crystal; system; method; remark; result
amorphous Al2O3 surface with an OH density of 7.2 nm⁻²; "reaction MoF6 → MoF5* + F* at a full inhibitor layer of butylphosphonic acid (bound by BuPO3H2 + OH* → PC4H10O3* + H2O; 5.4 per nm²), less one molecule per cell,, surface cell area 1.11 nm²"; r2SCAN+rVV10; "not checked against measurements; a higher saddle may lie on the way; an unconfirmed saddle; one patch of a glass that a learned potential made; the reference layer relaxed to a lower form; the slab has a lower form"; "transition-state energy referenced to the reactants at infinite separation 0.03 eV; surface reaction barrier starting from the adsorbed state 1.01 eV; increase in TS energy caused by the inhibitor, relative to the uninhibited surface, each at its best site 1.83 eV"
amorphous SiO2 surface with an OH density of 4.1 nm⁻²; "reaction O-H* + Hf(OiPr)4 → O-Hf(OiPr)3* + iPrOH (Hf(OiPr)4 = tetraisopropoxohafnium) at a full inhibitor layer of (dimethylamino)trimethylsilane (bound by SiMe3(NMe2) + H* → SiC3H9* + C2H7N; 2.8 per nm²), less one molecule per cell,, surface cell area 1.45 nm²"; r2SCAN+rVV10; "not checked against measurements; from a constrained structure, not a true saddle; one patch of a glass that a learned potential made; the slab has a lower form"; "transition-state energy referenced to the reactants at infinite separation -0.74 eV; increase in TS energy caused by the inhibitor, relative to the uninhibited surface, each at its best site 0.57 eV"